Calculated properties

TPSS run on cubic ordered ZnTe₀.₂₅Se₀.₇₅ in P4̄3m, No. 215 finished: mean atomic volume = 25 Å³/atom